DFT results

Ta2VC (P63/mmc)
functional: PBEsol
computed E_gap: 0.0 eV

TiNiGe (Pnma), +2% [010] uniaxial strain
functional: HSE12s
computed E_gap: 0.0 eV